First-principles data

formula	symmetry	method	mean phonon frequency [cm⁻¹]	Debye temperature θ$_{D}$ from the average phonon frequency [K]	largest phonon band gap [cm⁻¹]	zero-point energy [meV per atom]	specific heat capacity at constant volume c$_{V}$ (T = 298 K) [J/(g K)]
Ba$_{2}$MgGa$_{2}$As$_{4}$	C2/m, #12	r2SCAN+rVV10	134	258	8	25.0	0.292